Calculations on InAl₂NP₂ (Imm2) with GGA-PBEsol (remark: doubtful: two programs disagree under PBEsol) yield a mh* (harmonic average over directions) of 0.279 m₀.
With GGA-PBEsol, we obtain for CdZn₃S₃Se (R3m) a mh* (harmonic average over directions) of 0.352 m₀, a Voigt–Reuss–Hill shear modulus of 26.98 GPa, an E_Hill of 71.62 GPa, a c11 of 106.4 GPa and a c12 of 51.75 GPa.
Calculations on Mg₃HgS₄ (Cmmm) with optB88-vdW (remark: doubtful: the gap is so narrow that the bands may be inverted) yield a mh* (harmonic average over directions) of 0.485 m₀.
Calculations on KNa₂BiBr₆ (R3) with GGA-PBEsol yield a mh* (harmonic average over directions) of 2.840 m₀, a Voigt–Reuss–Hill shear modulus of 5.11 GPa, an E_Hill of 13.80 GPa, a c11 of 22.03 GPa and a c12 of 13.42 GPa.
With r²SCAN, we obtain for Ag2Al2S3Te (C2) (remark: doubtful) a mh* (harmonic average over directions) of 1.369 m₀.
With GGA-PBEsol, we obtain for ScInN2 (P3m1) (remark: doubtful) a mh* (harmonic average over directions) of 0.578 m₀.
With GGA-PBEsol, we obtain for Ga₄As₂PSb (I4̄) a mh* (harmonic average over directions) of 0.080 m₀, a Voigt–Reuss–Hill shear modulus of 41.47 GPa, an E_Hill of 103.2 GPa, a highest zone-center phonon frequency of the computed cell of 334.1 1/cm, a ΔE_mix vs. I4̄2m Ga₄P₃Sb and I4̄2m Ga₄As₃Sb of 4.355 meV atom⁻¹ and a Poisson's ratio (Hill) of 0.244.
Calculations on FrNa₂AsTe₄ (I4̄2m) with GGA-PBEsol (remark: doubtful: the gap is so narrow that the bands may be inverted) yield a mh* (harmonic average over directions) of 1.001 m₀.
With r²SCAN, we obtain for CsAlSeS (Ama2) (remark: doubtful) a mh* (harmonic average over directions) of 2.940 m₀.
Calculations on KLiGa2S4 (I-4) with GAM (remark: doubtful) yield a mh* (harmonic average over directions) of 1.454 m₀.
Calculations on KTlIn₂F₄ (Pm) with r²SCAN yield a mh* (harmonic average over directions) of 0.328 m₀ and a highest zone-center phonon frequency of the computed cell of 289.6 1/cm.
With OFR2, we obtain for Mg4Cd3O7 (I4/mmm) a mh* (harmonic average over directions) of 0.722 m₀.
With vdW-DF-cx, we obtain for K₂NaH₂F (Cmcm) (remark: doubtful) a mh* (harmonic average over directions) of 3.073 m₀.
With vdW-DF-cx, we obtain for ScAgO₂ (P6₃/mmc) (under biaxial strain of +1% in the (0001) plane, other dimensions fixed) a mh* (harmonic average over directions) of 1.942 m₀, a total energy per atom referenced to zero strain of 2.318 meV atom⁻¹ and an average in-plane stress (σxx + σyy)/2 (tensile > 0) of 2.634 GPa.
Calculations on Zn₃SeTe₂ (Cc) with r²SCAN yield a mh* (harmonic average over directions) of 0.246 m₀, a Voigt–Reuss–Hill shear modulus of 26.70 GPa, an E_Hill of 68.81 GPa, a Poisson's ratio (Hill) of 0.288, a polycrystalline longitudinal sound velocity of 4.028 km/s and a transverse acoustic velocity vT in polycrystalline form of 2.196 km/s.
With r²SCAN, we obtain for AgCuCdGeSe₃S (P1) (remark: doubtful: the gap is so narrow that the bands may be inverted) a mh* (harmonic average over directions) of 0.185 m₀.
Calculations on LaGaSe₂ (Pmc2₁) with r²SCAN yield a mh* (harmonic average over directions) of 0.410 m₀.
With r²SCAN, we obtain for Sr₂HfZr₂O₈ (C2/m) a mh* (harmonic average over directions) of 2.409 m₀, a highest zone-center phonon frequency of the computed cell of 659.1 1/cm and a ΔE_mix vs. C2/m Sr₂Hf₃O₈ and C2/m Sr₂Zr₃O₈ of -2.238 meV atom⁻¹.
With r²SCAN, we obtain for SnPt₃O₈ (C2/m) a mh* (harmonic average over directions) of 1.878 m₀, a Voigt–Reuss–Hill shear modulus of 94.86 GPa, an E_Hill of 248.3 GPa, a highest zone-center phonon frequency of the computed cell of 776.4 1/cm, a ΔE_mix vs. Pnnm PtO₂ and Pnnm SnO₂ of 20.83 meV atom⁻¹ and a Poisson's ratio (Hill) of 0.309.
With GFN1-xTB (tight binding), we obtain for GeSi₉ (Imm2) a mh* (harmonic average over directions) of 0.284 m₀.
Calculations on Ag₂InBSe₄ (I4̄) with GGA-PBEsol yield a mh* (harmonic average over directions) of 0.611 m₀, a Voigt–Reuss–Hill shear modulus of 16.09 GPa, an E_Hill of 44.62 GPa, a c11 of 85.13 GPa and a c12 of 57.21 GPa.
Calculations on ScGeIO6 (P312) with mBJ (remark: doubtful) yield a mh* (harmonic average over directions) of 0.708 m₀.
With mTASK, we obtain for Na4KI5 (Immm) a mh* (harmonic average over directions) of 1.258 m₀.
With r²SCAN, we obtain for CsAg₂RhCl₆ (R3̄) (remark: doubtful) a mh* (harmonic average over directions) of 2.510 m₀.